DFT results

NiRhSn<sub>2</sub> [#164] was studied in r2SCAN, where its principal EFG component V<sub>zz</sub> at the Ni site equals -4.12 ×10²¹ V/m², its η of the EFG at Ni equals 0.00, its size of the Ni NMR quadrupolar coupling C<sub>Q</sub> equals 16.1 MHz, its position of the highest-frequency peak in the nickel NQR spectrum equals 8.07 MHz, its principal EFG component V<sub>zz</sub> at the Rh site equals -9.08 ×10²¹ V/m² and its η of the EFG at Rh equals 0.00.
Within r2SCAN, BCdLiO<sub>3</sub> [#174] is found to have a principal EFG component V<sub>zz</sub> at the Li site of -0.033 ×10²¹ V/m², a η of the EFG at Li of 0.65, a size of the Li NMR quadrupolar coupling C<sub>Q</sub> of 0.032 MHz, a position of the highest-frequency peak in the lithium NQR spectrum of 0.017 MHz, a principal EFG component V<sub>zz</sub> at the Cd site of -3.34 ×10²¹ V/m² and a η of the EFG at Cd of 0.55.
C<sub>2</sub>SbTeTi<sub>4</sub> [#187] was studied in r2SCAN, where its principal EFG component V<sub>zz</sub> at the Te site equals 0.85 ×10²¹ V/m² and its η of the EFG at Te equals 0.00.
Within r2SCAN+rVV10, UH2Br2 [C2/m] is found to have a principal EFG component V<sub>zz</sub> at the H site of -0.55 ×10²¹ V/m², a η of the EFG at H of 0.02, a size of the H NMR quadrupolar coupling C<sub>Q</sub> of 0.038 MHz, a position of the highest-frequency peak in the hydrogen NQR spectrum of 0.029 MHz, a principal EFG component V<sub>zz</sub> at the Br site of 5.28 ×10²¹ V/m² and a η of the EFG at Br of 0.17.